First-principles data

We ran r²SCAN+rVV10 on monoclinic Br3Hg2Te [P2_1/c, monoclinic] and found that its elastic stiffness C11 is 31.4 GPa, its elastic stiffness C12 is 17.3 GPa, its elastic stiffness C13 is 13.1 GPa, its elastic stiffness C22 is 43.9 GPa, its elastic stiffness C23 is 17.5 GPa and its elastic stiffness C33 is 29.8 GPa.